Computed values

- Ti2Mo2CN [I-4m2], (100) surface plane, 4.2 Å thick film: RPBE density of states within about 0.2 eV of the Fermi energy 0.754 states/eV per atom